rev-vdW-DF2//r2SCAN+rVV10 gives the reaction Hf(NMe2)4 → C8H23HfN4* + H* (by C-H scission; Hf(NMe2)4 = tetrakis(dimethylamido)hafnium) at a full inhibitor layer of diethyl disulfide (bound by Et2S2 → 2 C2H5S*; 2.5 per nm²), less one molecule per cell, on bare Ru(0001) surface (simulation cell cross-section 1.57 nm²) (remark: not checked against measurements; an unconfirmed saddle) an apparent activation energy relative to the separated reactants of -0.28 eV, an activation energy from the adsorbed state of 0.58 eV and a transition-state destabilization by the inhibitor (positive if raised), inhibited minus uninhibited surface at their respective best sites of 2.56 eV.
ωB97M-V//r2SCAN+rVV10 predicts that the reaction O-H* + GaCl3 → O-GaCl2* + HCl at a full inhibitor layer of (dimethylamino)trimethylsilane (bound by SiMe3(NMe2) + H* → SiC3H9* + C2H7N; 2.5 per nm²) on amorphous HfO2 with 6.7 OH per 100 Å² of surface (simulation cell cross-section 1.19 nm²) (remark: not checked against measurements; from a constrained structure, not a true saddle; one patch of a glass that a learned potential made; the top may be a constrained point on the way into the layer) has an apparent activation energy relative to the separated reactants of -0.50 eV and a transition-state destabilization by the inhibitor (positive if raised), inhibited minus uninhibited surface at their respective best sites of 0.65 eV.
rev-vdW-DF2//r2SCAN+rVV10 gives the reaction [C8H17O3P]H* + MoCl5 → [C8H17O3P]MoCl4* + HCl at a full inhibitor layer of octylphosphonic acid (bound by OctPO3H2 → PC8H18O3* + ½ H2; 5.0 per nm²) on pristine TiN(100) (simulation cell cross-section 1.78 nm²) (remark: not checked against measurements; a higher saddle may lie on the way) an apparent activation energy relative to the separated reactants of 0.96 eV.
r2SCAN+rVV10 gives the reaction Ta(NtBu)(NMe2)3 → C10H26N4Ta* + H* (by C-H scission; Ta(NtBu)(NMe2)3 = (tert-butylimido)tris(dimethylamido)tantalum) at a full inhibitor layer of aniline (bound by aniline → C6H6N* + ½ H2; 2.7 per nm²) on bare W(110) surface (simulation cell cross-section 1.48 nm²) (remark: not checked against measurements; an unconfirmed saddle; the inhibitors move aside, over an unknown barrier) an apparent activation energy relative to the separated reactants of 0.24 eV, an activation energy from the adsorbed state of 1.26 eV and a transition-state destabilization by the inhibitor (positive if raised), inhibited minus uninhibited surface at their respective best sites of 4.27 eV.
optB88-vdW//r2SCAN+rVV10 predicts that the reaction [C6H6N]* + Hf(NMe2)4 → NMe2* + [C6H6N]Hf(NMe2)3 (Hf(NMe2)4 = tetrakis(dimethylamido)hafnium) at a full inhibitor layer of aniline (bound by aniline → C6H6N* + ½ H2; 3.9 per nm²) on bare Cu(100) (1.01 nm² cell) (remark: not checked against measurements; a surface atom is drawn up, over an unknown barrier; an inhibitor lifts off the surface, over an unknown barrier; an unconfirmed saddle) has an apparent activation energy relative to the separated reactants of 0.85 eV and an activation energy from the adsorbed state of 1.88 eV.
rev-vdW-DF2//r2SCAN+rVV10 predicts that the reaction Ru(tmm)(CO)3 → Ru(tmm)(CO)2* + CO (Ru(tmm)(CO)3 = tricarbonyl(trimethylenemethane)ruthenium) at a full inhibitor layer of (dimethylamino)trimethylsilane (bound by SiMe3(NMe2) + H* → SiC3H9* + C2H7N; 2.5 per nm²), less one molecule per cell, on α-cristobalite SiO2(101) with 4.9 single silanols per nm² (1.63 nm² cell) (remark: not checked against measurements) has an apparent activation energy relative to the separated reactants of 1.26 eV, an activation energy from the adsorbed state of 1.89 eV, a transition-state destabilization by the inhibitor (positive if raised), inhibited minus uninhibited surface at their respective best sites of 0.06 eV, a reaction energy before product desorption, relative to the separated reactants of 0.88 eV and an E(separated products) − E(separated reactants) of 1.12 eV.